Computed values

LAK run on K2TlBr3 (Immm) (remark: doubtful: it includes the strain energy of another functional's geometry) finished: formation enthalpy = -1.82 eV atom⁻¹